Computed values

r²SCAN predicts that Y₅ScGa₂O₂ (Amm2) has a mean separation ⟨d⟩ between scandium and its 2 closest neighbors of 2.300 angstrom.